crystal & space group & system & method & remark & result \\
\hline
cubic O$_{3}$Sc$_{2}$ & Ia$\bar{3}$, cubic & $\mathrm{H_{i}}$ diffusion, path: the lowest for long-range travel, charge -1 & r2SCAN meta-GGA & a rival form or path lies close; it may have changed its form; not checked against measurements & migration energy at +2% biaxial strain in the (001) plane for the most favorable orientation 1.363 eV \\
Al2O3 on Si(001) & - & Al atom (bonded to 4 O at 1.71 to 1.86 Å; 4.5 Å from the defect's centre; 3.2 Å into the amorphous Al2O3 from the interface) at a Si dangling bond (backed by two Si and one O) (charge 0; spin moment 1 μB; 0.6 Å into the Si from the interface) in a stack & r2SCAN ΔSCF on HSE06 geometries & atoms' shifts narrowly missed their lab check; one small model of the interface; the mean of any spin-split line; the frozen core made Al's shifts 12% off in test molecules & Al 2p core-level shift (CLS) referenced to the same atom in the defect-free cell -0.03 eV \\
short-circuited Ru(0001)/Hf$_{0.5}$Zr$_{0.5}$O$_{2}$(111)/Ru(0001) capacitor with a polar Pca2_1 film & - & 6 cation planes thick, ordered alloy, hcp Ru strained to fit the film, single domain, polarization counted from cubic fluorite, with Ga in place of all the outermost cations and 1/2 O removed for each outermost cation at its top interface, polarized toward the top interface & LDA on r2SCAN+rVV10 geometries & the same calculation in HSE06 missed its lab check; an interface reacted & n-type Schottky barrier with polarisation pointing away from the interface 1.54 eV; electron barrier Φ$_{e}$ at the interface with positive bound polarization charge 2.33 eV; hole injection barrier at the electrode from which the polarization points away 2.42 eV; E$_{F}$ − E$_{V}$ at the interface that the polarisation points towards 1.64 eV \\
reaction chd* → cyclo[CH2CHCHCHCHCH]* + H* on Rh(111) precovered with 1.9 (Cp) per nm² & - & 1.57 nm² cell, chd: 1,3-cyclohexadiene & r2SCAN+rVV10//rev-vdW-DF2 & the same calculation in rev-vdW-DF2 missed its lab check on clean surfaces' barriers; the slab's lower magnetic state isn't used; the clean surface's cell may differ in width; the clean surface's value is doubtful & ΔE$_{a}$,app (covered − clean), with gas-phase reference states 0.30 eV \\
gas-phase abstraction Nb((CH3)3CN)(N(CH3)2)3 + OH → Nb(CH3C(CH2)(CH3)N)(N(CH3)2)3 + H2O & - & - & transition-state theory with Eckart tunneling on r2SCAN-D4//ωB97X-D3(BJ) & not checked against measurements; overstated, as the saddle lies below the reactants; the pair may be trapped as a complex & log10 of the high-pressure-limit rate constant (cm³ molecule⁻¹ s⁻¹) at 100 °C -9.3; log10 of the high-pressure-limit rate constant (cm³ molecule⁻¹ s⁻¹) at 200 °C -9.6; log10 of the high-pressure-limit rate constant (cm³ molecule⁻¹ s⁻¹) at 300 °C -10.0; log10 of the high-pressure-limit rate constant (cm³ molecule⁻¹ s⁻¹) at 400 °C -10.4 \\
MoBr4 adsorbed on Mo(110) precovered with 10.7 NH per nm² & - & 1.12 nm² cell & optB88-vdW//rev-vdW-DF2 & the same calculation in rev-vdW-DF2 missed its lab check on clean surfaces; an adsorbed state may be short-lived & chemisorption or physisorption energy (negative if bound) -3.08 eV \\
orthorhombic Bi$_{2}$O$_{9}$SrTa$_{2}$ & Cmc2$_{1}$, orthorhombic & iridium replacing bismuth, under the most favourable growth conditions for the dopant, Δμ_Ir = 0 eV and Δμ_Bi = -1.24 eV relative to the elemental phases & r2SCAN with HSE06 band edges & not checked against measurements & formation energy E$_{f}$ of the defect with charge -1 for a Fermi level at the top of the valence band 5.53 eV; formation energy E$_{f}$ of the defect with charge -2 for a Fermi level at the top of the valence band 8.83 eV; defect formation energy E^f for a mid-gap Fermi level 2.30 eV \\
GaSb & F$\bar{4}$3m, cubic & stretched equally in all directions within (111), thickness unconstrained & r2SCAN meta-GGA & - & lowest normal-mode frequency of a small supercell at biaxial strain ε = 16% (centre-of-mass translations omitted, negative for an unstable mode) 1.21 THz \\
non-crystalline In–Ga–Zn oxide with [In]:[Ga]:[Zn] = 2:1:2 & - & O atom (neighbours Ga at 1.82 Å (which has 4 O), Zn at 2.00 Å (4 O), In at 2.16 Å (5 O), In at 2.40 Å (6 O)), defect-free quenched configuration #7 & LAK ΔSCF on r2SCAN geometries & not checked against measurements; a learned potential made the glass & O 1s core-level shift (CLS) from the mean O binding energy in the pristine film 0.38 eV \\
Ge(001) 2×1 surface without co-adsorbates & - & reaction CH2* → CH* + H* (decomposition of an adsorbed fragment; the group's H moves to a surface Ge atom that is bonded to its site) bridging neighbouring atoms of two dimers in one row (Ge and Ge), periodic surface cell, 2.56 nm² & HSE06-D3(BJ)//r2SCAN+rVV10 & r2SCAN+rVV10 missed its lab check on barriers; other bonds change too; the surface rearranged as it relaxed & ΔE‡_rev 2.16 eV \\
amorphous InGaZnO4 with 6.9 OH per nm² & - & band of the symmetric N-C stretch of CH2 bonded to C and N (mixed with the C-C stretch of CH3 bonded to C; rock of CH3 bonded to C; the higher in wavenumber of 2 such; one mode per cell) at the reacting site before the step O-SiH2(NEt2)* + H2O → O-SiH2(OH)* + HNEt2 (earlier: SiH2(NEt2)2 binds at O-H and loses NEt2 as HNEt2), 1.2 nm² cell & rev-vdW-DF2 & one small patch, and a learned potential made the glass & mean bond length ⟨r⟩ of the stretching bonds 1.478 Å \\
gaseous PdF(acac) & - & name: (acetylacetonato)fluoropalladium & ωB97X-D3(BJ) & - & vibrational zero-point energy 3.159 eV \\
oxidative addition reaction CoH(PF$_{3}$)$_{3}$ + CH$_{3}$CH$_{2}$I → CoH(C$_{2}$H$_{5}$)I(PF$_{3}$)$_{3}$ in the gas phase & - & - & r2SCAN-D4//ωB97X-D3(BJ) & the same calculation in ωB97M-V missed its lab check on activation energies; backside and radical paths weren't searched & 298 K activation enthalpy for the singlet channel measured from the separated-reactant asymptote 14.0 kJ/mol \\
amorphous In-Ga-Zn oxide (In:Ga:Zn = 1:4:1) & - & O atom (neighbours Ga at 1.93 Å (which has 4 O), Zn at 1.97 Å (4 O), In at 2.24 Å (5 O), In at 2.25 Å (4 O); 2.79 Å from the defect) at an O vacancy (charge 0; the missing O was bonded to 1 In and 2 Ga; nearest metals In at 1.1 Å, Ga at 1.5 Å, Ga at 3.2 Å, Ga at 3.3 Å and Ga at 3.4 Å), 1 eV broadening, energy scale calibrated to ZnO's measured peak & LAK with a full core hole on r2SCAN geometries & such values missed their lab check; a learned potential made the glass; includes a lasting rearrangement of the glass & O K-edge onset energy (σ = 0.25 Mb) 531.79 eV; spectral centroid E$_{c}$ of the oxygen K-edge absorption in the range 528 to 548 eV 538.53 eV; energy position of peak 1 of 4 in the O K-edge X-ray absorption near-edge structure 533.0 eV; energy of the 2nd of 4 maxima in the oxygen K-edge X-ray absorption spectrum 534.4 eV; O K-edge photoabsorption peak location (no. 3 of 4) 538.1 eV; location of the 4th of 4 maxima in the O K-edge absorption cross-section 541.5 eV \\
an N dangling bond (backed by two Si) with added F near the interface of Si3N4 on the polar faces of GaN & - & 5.4 Å into the amorphous Si3N4 from interface 1, the Ga face, (0001), of GaN against Si3N4 & HISS & one site in one model; the site was built around H, so may be tight; a lower structure may be missing; a nearby site is lower; a lower state of another sort isn't counted; not checked against measurements & binding energy of F relative to a free F atom (positive if bound), charge state 0 before and after binding 1.88 eV; binding energy relative to an isolated F atom (positive if bound) with the Fermi level at the valence band maximum of GaN -0.03 eV \\
La$_{2}$Hf$_{2}$O$_{7}$ glass & - & reaction La-O + NH3 → La-NH2 + H-O of one molecule with one La-O bond, one bond, 2.41 Å, low-TS and low-product site, attacked La: 6 O, leaving O: 1 Hf, 2 La, at 86° and 117° to the bond & PBE0-D3(BJ) on r2SCAN+rVV10 geometries & a learned potential made the glass & computed electronic gap of the cell at k = 0 before the gas molecule enters 6.05 eV; computed zone-centre energy gap of the cell before the neighbouring molecule reacts 6.11 eV; computed Γ-point band gap of the cell at the transition state 6.16 eV; computed zone-center band gap of the reacted supercell 6.18 eV \\
amorphous In-Zn oxide (In:Zn = 1:2) & - & O atom (bonded to 2 In and 2 Zn at 1.96 to 2.16 Å), defect-free, quenched sample 3 & r2SCAN with semicore states & such values missed their lab check; a learned potential made the glass & nuclear quadrupole coupling constant C_Q of ¹⁷O 1.78 MHz \\
GaN & - & pair made of cadmium replacing gallium and zinc replacing gallium, charge 0, spin 1, about C1 symmetry, nucleus: Cd with 4 N at 2.12 to 2.23 Å, part of the defect, 2.17 Å from the atom with the most spin & DD-PBE0 on HSE06 geometries & the isotropic part lacks core polarization & isotropic part of the hyperfine interaction with cadmium-111 329 MHz; axial hyperfine parameter b of ¹¹¹Cd (defined by A∥ = a + 2b) 18.1 MHz \\
Al-Sb bond breaking by H3PO4(aq) in AlSb modeled as an AlCl2(H2O)-SbH2 cluster & - & extra explicit waters: 3, etchant: 1 M, path: new group binds to the metal first & ωB97M-V/SMD//B3LYP-D4 & this method missed its lab check; includes the metal's uptake of water; the metal may hold too few waters & relative electronic energy of the pre-reactive complex (separated reactants set to zero) -61.4 kJ/mol; relative electronic energy of TS1 (Al–O formation and H transfer, separated reactants set to zero) -39.4 kJ/mol; electronic energy of the intermediate (bond intact, new non-water ligand on the metal) relative to separated reactants -86.3 kJ/mol; electronic energy of TS2 (Al–Sb bond cleavage and 2 H transfers) relative to separated reactants -50.8 kJ/mol; ΔE$_{elec}$ of the product complex vs. separated reactants -182.5 kJ/mol \\
Ga$_{2}$O$_{3}$ in the amorphous phase & - & Ga atom (bonded to 5 O at 1.84 to 2.15 Å), defect-free quenched configuration #6 & r2SCAN with semicore states & such values missed their lab check; a learned potential made the glass & gallium-71 quadrupolar coupling C_Q -22.8 MHz \\
V_Si near the interface of ZrO$_{2}$-capped SiO$_{2}$ on Si(001) & - & interface 1: upper (001) face of Si next to SiO$_{2}$, distance into Si: 1.7 Å, site coordination: 4 Si & r2SCAN meta-GGA & one site in one model; includes a wider rearrangement of the stack; the same calculation in HSE06 missed its lab check & ε(0/-1) − E$_{VBM}$, Si 0.38 eV \\
MgZnSe2 & P-4m2 & W on Mg's site, an ordered alloy & DD-RSH-CAM & - & PL FWHM (300 K, electron capture, initial charge +2) 0.38 eV \\
a-In-Ga-O (cation ratio In:Ga = 3:1) & - & O atom (bonded to 3 In and 1 Ga; 3.33 Å from the defect) at an O vacancy holding one H (charge -1; as H on metal; the missing O was bonded to 4 In; nearest metals In at 2.0 Å, In at 2.3 Å, In at 2.3 Å, In at 2.3 Å and In at 3.6 Å) & HSE06 on r2SCAN geometries & such values missed their lab check; a learned potential made the glass; it may ionize in a larger cell; metals trap two of the electrons, and in HSE06 such forms are almost never as stable as charge +1 & nuclear quadrupole coupling constant C_Q of ¹⁷O -1.88 MHz \\
cubic Y2O3 & Ia-3 & Zr on Y's site next to a vacancy of O, in its lowest form at each charge & HSE06 hybrid DFT & not checked against measurements & ΔE^f (q = +1, E$_{F}$ = E$_{v}$, hydrostatic, ΔV/V$_{0}$ = -1.5%) -82 meV; ΔE^f (q = +1, E$_{F}$ = E$_{v}$, hydrostatic, ΔV/V$_{0}$ = +1.5%) 74 meV; formation energy relative to the unstrained crystal at -2% biaxial strain in the (001) plane, most stable orientation, defect charge +1, Fermi energy at the valence band edge -101 meV; formation energy relative to the unstrained crystal at +2% biaxial strain in the (001) plane, most stable orientation, defect charge +1, Fermi energy at the valence band edge 140 meV; formation enthalpy change of the defect in charge state +1 with uniaxial loading along [110] to -1% strain, preferred orientation, Fermi energy at the valence-band edge -35 meV; formation enthalpy change of the defect in charge state +1 with uniaxial loading along [110] to +1% strain, preferred orientation, Fermi energy at the valence-band edge 6 meV \\
BiSbTe$_{3}$ & P2/m, monoclinic & phosphorus replacing antimony, atomically ordered alloy & DD-RSH-CAM & this method missed its lab check & only stable charge state 0.00 e \\
clean Ru(0001) surface & - & band of the N-H stretch of NH bonded to three Ru (one mode per cell) at the reacting site after the step NH2* → NH* + H* (earlier: NH2 is adsorbed alone), supercell cross-section 1.0 nm² & rev-vdW-DF2 & not checked against measurements; the product may have lower forms & IR band intensity per simulation cell (electric field along the surface normal) 21 km/mol \\
reaction Ta((CH3)3CN)(N(CH3)2)3(NH3)* → Ta((CH3)3CN)(HN(CH3)2)(N(CH3)2)2(NH2)* on N-terminated ε-TaN(10-11) & - & - & RPBE//rev-vdW-DF2 & a pose with a barely broken bond is lower; further bonds break past the saddle & activation barrier relative to the adsorbed reactant 1.02 eV \\
CaF2 & Fm-3m & La on Ca's site next to O on F's site, charge 0, C3v symmetry & PBEsol at r2SCAN's lattice & - & d(O–La) at the defect 2.181 Å \\
WCl$_{5}$ adsorbed on the hydroxylated monoclinic HfO$_{2}$ (001) surface (7.6 bridging OH/nm²) & - & adsorbed as the whole molecule, 0.95 per square nanometre & ωB97M-V//r2SCAN+rVV10 & not checked against measurements; a bond of the surface opens & E$_{slab}$+ads − E$_{slab}$ − E$_{ads}$,free -2.98 eV \\
alpha-Al$_{2}$O$_{3}$ & - & pair made of carbon replacing aluminum and magnesium replacing aluminum, charge +2, spin 1, about C1 symmetry, nucleus: O with 3 Al at 1.86 to 2.06 Å, 2.75 Å from the atom with the most spin & r2SCAN on HSE06 geometries & in a test radical the isotropic part was over 25% off the all-electron value & ¹⁷O A$_{iso}$ -43.0 MHz; anisotropic part b of the ¹⁷O hyperfine interaction (A∥ = a$_{iso}$ + 2b) -52.8 MHz \\
α-cristobalite SiO2(101) with 4.9 single silanols per nm² & - & reaction O-SnBr3* + H2O → O-SnBr2(OH)* + HBr (co-reactant's ligand exchange; following O-H* + SnBr4 → O-SnBr3* + HBr; the grafted Sn is bonded to one O of the surface), 1.63 nm² cell & transition-state theory on HSE06-D3(BJ)//r2SCAN+rVV10 & r2SCAN+rVV10 missed its lab check on barriers; the products lie above the transition state & common logarithm of the rate coefficient in s⁻¹ for reaction from the adsorbed state at T = 300 °C 3.3; common logarithm of the rate coefficient in s⁻¹ for reaction from the adsorbed state at T = 400 °C 4.5 \\
transition state of the gas-phase oxidative addition Ru(cod)(CO)2 + CH4 → RuH(CH3)(cod)(CO)2 & - & singlet path; cod: 1,5-cyclooctadiene & ωB97X-D3(BJ) & - & r_C–H (breaking bond) 1.53 Å; bond order (Mayer) of the C–H bond undergoing cleavage 0.34; d(Ru–C) of the forming bond 2.25 Å; MBO(Ru···C) for the bond being formed 0.64; d(Ru–H) of the forming bond 1.62 Å; MBO(Ru···H) for the bond being formed 0.57 \\